First-principles data

Compound & Space group & Method & Wavelength of the reflectance dip [nm] & Reflectance at the dip minimum [%] \\
\hline
GaZn₄La₂Si₃ & #115 & r²SCAN & 400 & 55 \\